1. CuCl, 2D form: DFT-HSE06 E_vac − E_CBM 3.6 eV
2. KLuS2 (R-3m), -1.5% biaxial strain in the (10-10) plane: DFT-r2SCAN static dielectric constant 11
3. body-centered tetragonal ZnO, +3% biaxial strain in the (001) plane, other dimensions held: DFT-PBEsol m_e* 0.13 mₑ; vs measured: unstrained ZnO (P63mc): electron mass 0.28 m_e (density-of-states)
4. MoSb2 (Pnnm), -0.8% biaxial strain in the (001) plane: DFT-PBE DOS near E_F (about ±0.2 eV) 0.760 states/eV per atom
5. K3GdAs2S8 (C2/c): PBE+U net magnetic moment μ 0.5 μ_B/atom
6. Te8O (C2): DFT-PBEsol average volume per atom 29 Å³/atom
7. SrCu2O2 (I41/amd): rigid-ion Morse (force field) (remark: doubtful: it relaxed to a cell whose proportions differ from the given one's by over 8%) average volume per atom 14 Å³/atom
8. In3Ga2AlAs6 (P-4m2), +1.2% uniaxial strain along [100]: DFT-PBEsol (remark: doubtful: the gap is so narrow that the bands may be crossed or inverted) calculated direct band gap 0.030 eV
9. RuPtS4 (Cmmm): DFT-PBEsol ΔE_f -0.2 eV per atom
10. Sr2Ca2Mn3F14 (P-62m): PBE+U unit-cell parameter a 6.743 angstrom, c-axis length 7.359 angstrom
11. ordered Ge0.5Si0.5O2 (C2), -1% biaxial strain in the (001) plane: GLLB-SC calculated bandgap 7.6 eV
12. Sr2Pt5Cd5 (Amm2): DFT-PBE DOS near E_F (about ±0.4 eV) 0.411 states/eV per atom